## ThPtSi3 in I4mm, spin-orbit: if heavy
Eliashberg theory (on r²SCAN's linear response, with PBEsol's spin-orbit correction) results
superconducting transition temperature from isotropic Eliashberg theory: 2.8 K
anisotropic Eliashberg Tc (r2SCAN, with any spin-orbit correction): 3.1 K
EPC constant λ: 0.62
logarithmic average phonon frequency ω_log in r2SCAN, including any spin-orbit correction: 15.6 meV
linear specific heat coefficient γel (r2SCAN, incl. any SOC correction): 6.34 mJ/(mol K²)
clean-limit London penetration depth (r2SCAN, with any spin-orbit correction): 56 nm

## tetragonal La2Cu2In intermetallic in P4/mbm
isotropic Eliashberg theory in r²SCAN results
superconducting transition temperature from isotropic Eliashberg theory: 2.2 K

## Heusler Ni2ZrAl
isotropic Eliashberg theory in r²SCAN results
superconducting transition temperature from isotropic Eliashberg theory: 6.3 K

## monoclinic zirconium niobium carbide (ZrNb2C3) in C2/m
isotropic Eliashberg theory in r²SCAN results
superconducting transition temperature from isotropic Eliashberg theory: 8.4 K

## hexagonal scandium tungsten carbide (ScW2C3) in P63/mmc
isotropic Eliashberg theory in r²SCAN results
superconducting transition temperature from isotropic Eliashberg theory: 6.4 K

## orthorhombic ScNi2B2C (scandium nickel borocarbide) in Cmcm
isotropic Eliashberg theory in r²SCAN results
superconducting transition temperature from isotropic Eliashberg theory: 0.0 K
experiment: ScNi2B2C (I4/mmm): superconducting temperature = 15 K (approximate; metastable phase quenched from high temperature)

## tetragonal zirconium niobium nitride (ZrNbN) in P4/nmm
isotropic Eliashberg theory in PBEsol results
superconducting transition temperature from isotropic Eliashberg theory: 5.8 K

## rhombohedral sodium carbide (NaC6) in R3m, spin-orbit: if heavy
isotropic Eliashberg theory in r²SCAN results
superconducting transition temperature from isotropic Eliashberg theory: 32.2 K

## tetragonal pentatungsten trisilicide, spin-orbit: if heavy
Eliashberg theory (on r²SCAN's linear response, with PBEsol's spin-orbit correction) results
superconducting transition temperature from isotropic Eliashberg theory: 2.7 K
anisotropic Eliashberg Tc (r2SCAN, with any spin-orbit correction): 2.7 K
EPC constant λ: 0.59
logarithmic average phonon frequency ω_log in r2SCAN, including any spin-orbit correction: 16.4 meV
linear specific heat coefficient γel (r2SCAN, incl. any SOC correction): 13.35 mJ/(mol K²)
clean-limit London penetration depth (r2SCAN, with any spin-orbit correction): 76 nm
experiment: superconducting temperature = 2.84 K

## tetragonal calcium zinc silicide (CaZn9Si2) in I41/amd
isotropic Eliashberg theory in PBEsol results
superconducting transition temperature from isotropic Eliashberg theory: 2.9 K

## orthorhombic tantalum niobium indium antimonide (Ta2Nb4InSb) in Pmmm, spin-orbit: if heavy
Eliashberg theory (on r²SCAN's linear response, with PBEsol's spin-orbit correction) results
superconducting transition temperature from isotropic Eliashberg theory: 15.8 K
anisotropic Eliashberg Tc (r2SCAN, with any spin-orbit correction): 16.6 K
EPC constant λ: 1.53
logarithmic average phonon frequency ω_log in r2SCAN, including any spin-orbit correction: 11.8 meV
linear specific heat coefficient γel (r2SCAN, incl. any SOC correction): 56.30 mJ/(mol K²)
clean-limit London penetration depth (r2SCAN, with any spin-orbit correction): 96 nm

## tetragonal hafnium niobium nitride (HfNb4N) in I4/mmm, spin-orbit: if heavy
Eliashberg theory (on r²SCAN's linear response, with PBEsol's spin-orbit correction) results
superconducting transition temperature from isotropic Eliashberg theory: 4.7 K
anisotropic Eliashberg Tc (r2SCAN, with any spin-orbit correction): 4.9 K
EPC constant λ: 0.71
logarithmic average phonon frequency ω_log in r2SCAN, including any spin-orbit correction: 16.2 meV
linear specific heat coefficient γel (r2SCAN, incl. any SOC correction): 18.73 mJ/(mol K²)
clean-limit London penetration depth (r2SCAN, with any spin-orbit correction): 49 nm

## monoclinic zirconium nitride (Zr6N5) in C2/m, spin-orbit: if heavy
isotropic Eliashberg theory in r²SCAN results
superconducting transition temperature from isotropic Eliashberg theory: 5.2 K

## tetragonal Ta9W intermetallic in P4/m, spin-orbit: if heavy
Eliashberg theory (on r²SCAN's linear response, with PBEsol's spin-orbit correction) results
superconducting transition temperature from isotropic Eliashberg theory: 6.2 K
anisotropic Eliashberg Tc (r2SCAN, with any spin-orbit correction): 6.4 K
EPC constant λ: 0.84
logarithmic average phonon frequency ω_log in r2SCAN, including any spin-orbit correction: 12.9 meV
linear specific heat coefficient γel (r2SCAN, incl. any SOC correction): 50.34 mJ/(mol K²)
clean-limit London penetration depth (r2SCAN, with any spin-orbit correction): 40 nm

## trigonal HfNb6Mo5 intermetallic in P3m1
isotropic Eliashberg theory in r²SCAN results
superconducting transition temperature from isotropic Eliashberg theory: 3.7 K